Calculated properties

crystal  system  theory  remark  result
amorphous InGaZnO4 of low density (5.53 g/cm³)  Ga atom (bonded to 4 O; 3.57 Å from the defect) at an O vacancy (charge +2; the missing O was bonded to 2 In and 1 Zn; nearest metals Zn at 2.8 Å, In at 2.9 Å, Zn at 3.2 Å, In at 3.3 Å and Ga at 3.6 Å)  LAK on r2SCAN geometries  such values missed their lab check; a learned potential made the glass  quadrupole coupling C_Q of ⁷¹Ga -9.0 MHz
clean GaP(110) surface  reaction AsH3(g) → AsH2* + H* (dissociative adsorption; AsH2 goes to the Ga atom and H to the P atom) at two bonded surface atoms (bare Ga and bare P), periodic cell with a 1.25 nm² cross section  rev-vdW-DF2//r2SCAN+rVV10  r2SCAN+rVV10 missed its lab check on barriers  activation barrier (from the adsorbed state) 1.04 eV; transition-state energy (relative to the separated reactants) 0.44 eV; reverse barrier 1.35 eV
zinc blende GaN with Sc on 66.7% of the cation sites  stress-free, one quasi-random Sc32Ga16N48 cell  PBEsol  -  lattice constant a 4.730 Å
α-quartz SiO2  C-on-Si substitution, charge +1, spin 1/2, about C1 symmetry, nucleus: O with 2 Si at 1.60 to 1.62 Å, 2.58 Å from the atom with the most spin  r2SCAN on HSE06 geometries  -  quadrupole coupling eQVzz/h of ¹⁷O -4.93 MHz; net spin on the atom (in its Voronoi cell) 0.064 electrons
OH-terminated amorphous TiO2 (4.1 OH nm⁻²)  reaction [C5H5N]H* + HfCl4 → [C5H5N]HfCl3* + HCl at a full inhibitor layer of pyridine (bound by pyridine + H* → C5H6N*; 1.4 per nm²), 1.46 nm² slab cell, gas phase at 10 Pa  transition-state theory on optB88-vdW//r2SCAN+rVV10  not checked against measurements; a lower path may exist; an unconfirmed saddle; one patch of a glass that a learned potential made; the reference layer relaxed to a lower form; with estimated vibrations  log10 of the rate constant of the reaction from the adsorbed state in s⁻¹ (250 °C) -2.0
gas-phase formation of In(NH2NH)Cl2 and HCl from InCl3 and N2H4 by protonolysis  -  CCSD(T)//ωB97X-D3(BJ)  -  reaction enthalpy at 298 K 87.1 kJ/mol
B-substituted Al0.75Sc0.25N in the layered hexagonal phase, kept flat, with B at 8.33% cation-site occupancy  unstressed, disorder represented by a single Al32Sc12B4N48 quasirandom cell  LDA  not checked against measurements  lattice constant a 3.331 Å; lattice constant c 4.277 Å
bare TiN(100) surface  surface Ti atom (bonded to 5 N, and to O of the adsorbate; 0.1 Å below the adsorbate-free surface's top heavy atom) beside intact adsorbed SiMe3(OMe), adsorbed at an areal density of 0.86/nm²  PBEsol ΔSCF on r2SCAN+rVV10 geometries  its lab check passed, but had no case like this; its calibration, in a metal, may not carry over  core-level Ti 2p3/2 binding energy (from the Fermi level, calibrated to one measured line) 454.91 eV